With HSE06+D3(BJ), we obtain for a 2D sheet of HfSSe (C2/m, #12) (2 ML) a computed smallest direct gap of 1.533 eV and a hole mass (harmonic mean over directions) of 0.210 m_e.
Calculations on Y2Sc5N7 (C2/m, #12) with HSE06 hybrid DFT yield a computed smallest direct gap of 1.580 eV.